Simulation summary

Crystal, Space group, Case, Theory, Remark, Result
monoclinic LaTaO4, P21/c, "Si substituting for O (site 4 of 4), 1 in 16", HSE06, -, "lattice constant a 7.935 Å; b-axis length 5.800 Å; c 7.682 Å; ⟨dNN⟩ (dopant site, 2-fold coordination) 2.128 Å; relative change in mean atomic volume 6.707 %"
Nb-Rh compound NbRh, P2/m, "(001)-oriented surface, 4.5 Å thin film", PBEsol, -, electron work function 4.7 eV
Ba2Y2Bi2S, I4/mmm, "(100) surface, 5.2 Å film", r2SCAN, -, average distance from each atom to its closest neighbor 2.991 Å; film thickness (nucleus to nucleus) 3.998 Å; min. internuclear distance 2.636 Å
CaHfN₂ (calcium hafnium nitride), R-3m, "carbon dopant on a nitrogen site (C_N), 1 in every 14 substituted", HSE06, -, computed largest gap near EF 1.138 eV; computed energy gap between occupied and unoccupied states 0.000 eV
kingstonite (Rh3S4), C2/m, "neutral S vacancy (site 1 of 4), 42-atom cell", HISS, -, density of states within about 0.4 eV of the Fermi energy 0.171 states/eV per atom
Al₃BN₂P₂, P3m1, -, HSE06, -, density of states within about 0.2 eV of the Fermi energy 0.018 states/eV per atom
Mg₃Ir₂ZnSi₂ (magnesium iridium zinc silicide), P3m1, -, mBEEF, -, density of states within about 0.4 eV of the Fermi energy 0.253 states/eV per atom
Mn6Rh5Pd, Cmmm, -, r2SCAN, -, V/N 14 Å³ per atom
Sn₅Ge₇ (tin germanide), Cm, "antimony dopant on a tin site (Sb_Sn) (site 2 of 5), 1 in every 10 substituted", HSE06, -, density of states within about 0.4 eV of the Fermi energy 0.175 states/eV per atom
Ta₂NbB₄ (tantalum niobium boride), P1, -, r2SCAN, -, mean bond length at the Nb site for 7-fold coordination 2.426 Å
Hf-Pt compound HfPt₇, Fmmm, -, AM05, -, density of states within about 0.4 eV of the Fermi energy 0.847 states/eV per atom
Y₂NiF₈ (yttrium nickel fluoride), C2/m, -, PBEsol, -, maximum atom-resolved spin moment 1.677 μB
Sr-Ca-Mg-Au compound SrCa₂MgAu₄, R-3m, "(10-10)-oriented surface, 4.3 Å thin film", PBEsol, -, surface energy σ 0.7 J/m²
Sr2Pd2Ga, Fdd2, -, PET-OMAD-S (machine-learned potential), -, E_f -0.7 eV atom⁻¹
Sr₅O₄ (strontium oxide), I4/m, "(101)-oriented surface, 8.8 Å thin film", r2SCAN, -, surface energy σ 0.6 J/m²
Hf3TaS2TeSe5, Pm, -, HSE06+D3(BJ), -, computed band-gap energy 0.0 eV
PbTe₂ (lead telluride), I4/mcm, -, PBEsol, -, density of states within about 0.4 eV of the Fermi energy 0.227 states/eV per atom
(001) FeSeS surface, P2₁3, 8.3 Å thin film, TASK, doubtful: the result may owe much to the strain of another method's geometry, computed smallest direct gap 1.022 eV
La3In3Ga, P-1, "neutral In-on-Ga antisite, 28-atom cell, from the pure elements", r2SCAN+SOC, doubtful: it includes the strain energy of another functional's geometry, ΔEf 0.1 eV
MgCdZn₂Se₄ (magnesium cadmium zinc selenide), Cm, "(010)-oriented surface, 8.2 Å thin film", HISS, -, computed smallest direct gap 3.265 eV
Ta-V-Cr-Fe compound Ta₈VCr₃Fe₄, P4/mmm, -, r2SCAN, -, volumetric mass density 13.37 g/cm³; average distance from each atom to its closest neighbor 2.658 Å; lattice constant a 6.157 Å; c 6.155 Å; mean bond length at the Cr site for 8-fold coordination 2.664 Å; mean bond length at the V site for 8-fold coordination 2.682 Å
Nb₂MoSi₂ (niobium molybdenum silicide), P4/mbm, "tantalum dopant on a molybdenum site (Ta_Mo), 1 in every 6 substituted", r2SCAN, -, substitution energy E_sub -0.5 eV
ordered Ta₀.₇₅Nb₀.₂₅Se₂, R3m, -, r2SCAN+D3(BJ), "doubtful: the cells may differ in a second way, such as a distortion that only some of them made, so their differences needn't come from the stated change", density of states within about 0.4 eV of the Fermi energy 0.580 states/eV per atom; ΔH_mix relative to TaSe₂ (R3m) and NbSe₂ (R3m) -5.518 meV atom⁻¹
Ca-Y-Pt compound Ca₃YPt₄, I4/mmm, "neutral vacant yttrium site (Va_Y), 32-atom supercell, elemental reference states", r2SCAN+SOC, doubtful: it includes the strain energy of another functional's geometry, ΔEf 4.6 eV